Computed values

DFT (PBEsol) predicts that VIn₃O₆ (space group R3) has a magnetization M of 0.2 μB per atom.

r2SCAN meta-GGA gives the La₃Cu₂Zn₇ (100) surface (space group C2/m) (8.8 Å thick film) a workfunction of 3.1 eV.

r2SCAN meta-GGA gives the (11-20) surface of BaAg2 (space group P6/mmm) (9.6 Å film) a surface formation energy of 0.7 J/m2.

r2SCAN meta-GGA gives a neutral Se-on-Pt antisite (site 3 of 4) in Pt2Se3Te (space group P3m1) (36-atom cell) a mean density of states in a window of roughly ±0.4 eV centred on EF of 0.268 states/eV per atom.

DFT (PBEsol) predicts that MgCd₂S₂Se (space group Imm2) has a mean atomic volume of 25 Å³ per atom.

rigid-ion Morse (force field) predicts that BaSrTi₂O₆ (space group R3m) (remark: doubtful) has a compression modulus of 165 GPa.

r2SCAN meta-GGA gives a neutral Cu vacancy defect (Vac_{Cu}) in Co₃CuAl₂ (space group P4mm) (24-atom cell, chemical potentials of the pure elements) (remark: doubtful: it includes the strain energy of another functional's geometry) a formation energy of 1.0 eV.

PBEsol+D3 predicts that the InAl₃P₂Sb₂ (112̄0) surface (space group R3m) (6.3 Å thick film) has a computed smallest valence-to-conduction band gap at the same k-point of 0.231 eV.

r2SCAN meta-GGA predicts that CrN (space group I4/mmm) has a mean density of states in a window of roughly ±0.4 eV centred on EF of 0.115 states/eV per atom and a highest spin moment of any atom of 2.435 μB. Experimentally, CrN (phase not stated) has an ordered moment of 2.4 μB (for Cr, 77 K).

PET-OMAD-S (machine-learned potential) predicts that a neutral La vacancy defect (Vac_{La}) in La₃Y₂Sn₃ (space group P6₃/mcm) (32-atom cell, chemical potentials of the pure elements) has a formation energy of 1.8 eV.

r2SCAN-L gives substitutional Co on the Rh site (Co_{Rh}) in Zr₃Rh₂PdAl₃ (space group P31m) (on 1 of 6 sublattice sites) a mean density of states in a window of roughly ±0.4 eV centred on EF of 0.505 states/eV per atom.

r2SCAN meta-GGA gives a neutral Ni antisite on the Pd site (Ni_{Pd}) in ScPdNiGa (space group F4̄3m) (periodic cell with 32 atoms) a mean density of states in a window of roughly ±0.4 eV centred on EF of 0.580 states/eV per atom.

DFT (PBEsol) gives a neutral Ge antisite on the Se site (Ge_{Se}) (3-fold site) in Ge₇SSe₂Te₄ (space group Cm) (42-atom cell, chemical potentials of the pure elements) a formation energy of 1.7 eV.

HSE06+D3(BJ) predicts that Nb4Te3SeS4 (space group Pm) (remark: doubtful: it includes the strain energy of another functional's geometry) has a heat of formation of -0.9 eV atom⁻¹.

vdW-DF3-opt1 gives H-phase Ti₂AlC a mean density of states in a window of roughly ±0.4 eV centred on EF of 0.406 states/eV per atom.

r2SCAN+rVV10 gives CuNi5Ag6Al4 (space group Fmm2) (remark: doubtful: it includes the strain energy of another functional's geometry) a Cu₃Ag₃Al₂–Ni₃Ag₃Al₂ mixing energy (Pmm2 endmembers as reference) of -5.504 meV atom⁻¹.